Computed values

crystal; symmetry; case; method; result
cobalt gallium carbide (Co3GaC); Pm-3m; Si_Ga, sublattice concentration 1/7; DFT-PBEsol; electronic density of states near the Fermi level (within about 0.4 eV) 0.774 states/eV per atom
Sc2NbZn; P4/mmm; -; DFT-r2SCAN; "a-axis lattice constant 3.123 Å; cell length c 8.005 Å"
Mg2LaZn4; I4/mmm; (100) surface, 10.4 Å film; DFT-r2SCAN; calculated energy band gap 0.0 eV
(110) intermetallic MnNi2Zn surface; Fm-3m; 8.0 Å thick film; DFT-HSE06; net magnetization 1.3 μB per atom